Calculated properties

formula & symmetry & system & functional & result \\
\hline
LaSiGeTaO₈ & I-4m2, No. 119 & - & PBEsol & lattice constant a 6.951 Å; lattice constant c 6.132 Å; density 6.148 g/cm³; mean distance to the nearest neighbour 1.801 Å; shortest distance from O to its first shell of neighbours 1.672 Å; longest distance from O to its first shell of neighbours 1.767 Å \\
ordered MoS₁.₅Se₀.₅ & P3m1, No. 156 & under 1.5 GPa & r²SCAN+D3(BJ) & lattice constant a 3.187 Å; lattice constant c 12.24 Å; density 5.660 g/cm³; mean distance to the nearest neighbour 2.417 Å \\
TaCo₆Ge₆ & P6/mmm, No. 191 & +2% uniaxial deformation along [1-100] & PBE & lattice constant a 5.090 Å; lattice constant c 7.722 Å; density 9.418 g/cm³; mean distance to the nearest neighbour 2.447 Å; shortest distance from Ta to its first shell of neighbours 2.589 Å; longest distance from Ta to its first shell of neighbours 3.189 Å \\
Ag₈Cu₇Al & P3m1, No. 156 & -0.75% uniaxial deformation along [11-20] & PBE & lattice constant a 2.821 Å; lattice constant c 35.63 Å; density 9.074 g/cm³; mean distance to the nearest neighbour 2.688 Å; shortest distance from Al to its first shell of neighbours 2.553 Å; longest distance from Al to its first shell of neighbours 2.821 Å \\